First-principles data

Within r2SCAN+D3(BJ), CuS2C2O6F6 (P-1) (-1.5% uniaxial strain along [010], other dimensions held) is found to have a largest spin moment on one atom of 0.742 μB, an energy relative to the unstrained cell of 0.827 meV/atom and a uniaxial stress, positive in tension of -0.616 GPa.

AsCaNSr2 (P4/mmm) was studied in PBEsol, where its calculated smallest direct gap equals 0.151 eV.

Al6CoNi3Pt2 (Amm2) was studied in PBEsol, where its density of states within about 0.4 eV of the Fermi level equals 0.469 states/eV per atom, its spin polarisation near the Fermi level equals -1.50 % and its largest spin moment on one atom equals 0.356 μB.

LaN2O2SiY (P3m1) (fixed LaYCN2O2 cell) was studied in HSE06, where its mean distance to the nearest neighbour equals 1.931 Å and its mean distance from the Si site to its 2 nearest neighbours equals 1.561 Å.

Within HSE06, Cu2VGaO4 (P-6m2) (on the lattice of Cu2AlGaO4) (remark: doubtful: the run may have ended in a false, metastable or unconverged electronic or spin state) is found to have a calculated band gap of 0.0 eV.

Within r2SCAN+D3(BJ), C6H12N4O8Ge (P-1) is found to have a bulk modulus of 9 GPa.

Within PBEsol, corundum-type O3V2 (R-3c) is found to have a density of states within about 0.2 eV of the Fermi level of 0.304 states/eV per atom, a spin polarisation near the Fermi level of 23.06 % and a largest spin moment on one atom of 1.018 μB. Experiment gives O3V2 (R-3c) an ordered moment of 1.2 μB (for V).

ZnSbAs (P3m1) was studied in LDA, where its volume equals 20 Å³/atom.

BaHf2O6Sr (Fm-3m) was studied in PBEsol, where its volume equals 14 Å³/atom.

N2SbU2 (P-3m1) was studied in r²SCAN (remark: doubtful), where its bulk modulus equals 103 GPa.

InNb6Sn (Pm-3) was studied in WC, where its density of states within about 0.2 eV of the Fermi level equals 1.532 states/eV per atom.

Within HSE06, C6Si2Ta3Ti (P3m1) is found to have a calculated band gap of 0.0 eV.

SO3 (P21/c) was studied in r2SCAN+D3(BJ), where its hole mass (harmonic mean over directions) equals 3.453 m_e and its median energy of the optical transitions equals 11.61 eV.

Al4B2InN7 (R3m) was studied in r²SCAN, where its formation energy equals -1.0 eV/atom.

PbHfS3 (Pm-3m) was studied in LDA (VWN), where its calculated smallest direct gap equals 0.796 eV.

CoMnZn2 (I4/mmm) (at a pressure of 3 GPa) was studied in SevenNet-l3i5 (machine-learned potential) (remark: doubtful: it relaxed to a cell whose proportions differ from the given one's by over 8%), where its elastic constant C44 equals 91.69 GPa and its Poisson's ratio (Hill average) equals 0.358.

AlV2 (I4/mmm) was studied in PBEsol, where its volume equals 14 Å³/atom.

CoNbNi4 (F-43m) was studied in r²SCAN, where its elastic constant C44 equals 134.0 GPa, its largest spin moment on one atom equals 1.802 μB, its Poisson's ratio (Hill average) equals 0.274, its longitudinal speed of sound in a polycrystal equals 6.462 km/s, its transverse speed of sound in a polycrystal equals 3.605 km/s and its elastic Debye temperature equals 525.5 K.

AlF6Rb3 (I4/mmm) was studied in r2SCAN0, where its calculated band gap equals 8.8 eV.

Within HSE06, LaY3Si4 (Cm) (Cm order with 44% unlike pairs) (remark: doubtful: it includes the strain energy of another functional's geometry) is found to have an energy relative to the Amm2 order with 39% unlike pairs of -9.302 meV/atom.

MgNiO6Sn2 (R3) (AFM stacking of FM (0001) layers) was studied in r²SCAN, where its volume equals 11 Å³/atom.

Within PBEsol, In2OSr6 (Fm-3m) is found to have a bulk modulus of 29 GPa.

Within PET-OMat-S (machine-learned potential), Al6Fe5 (Immm) (under biaxial strain of -0.5% in the (010) plane) is found to have a volume of 13 Å³/atom.

Ag4GeS6Si (Cm) (at a pressure of 8 GPa) was studied in LDA (remark: doubtful), where its electron effective mass equals 0.45 m_e.